BEEF-vdW on rescaled rev-vdW-DF2 geometries gives Ti substituting for one Si atom in the first atomic plane of the Si-terminated (021) surface of TiSi2 in the C49 structure (axes a < c < b) (remark: the same calculation in rev-vdW-DF2 missed its lab check on pure metals; the real surface would probably be partly covered by its own adatoms; metastable, as the impurity lies lower away from the site) a substitutional formation energy E_form (Ti supplied by solid titanium, Si removed to solid silicon) of 0.71 eV and an E_seg (vs. equivalent site 5.4 Å deep, negative when this site is preferred) of 0.11 eV.